Calculated properties

According to DFT (r2SCAN), the (10-10) surface of alpha-MnAs in P63/mmc has a work function φ of 4.9 eV.